DFT-LDA gives the (001) face of MoW (Imma, No. 74) (13.5 Å thick film) (remark: doubtful: it includes the strain energy of another functional's geometry) a surface energy per unit area of 3.42 J/m^2.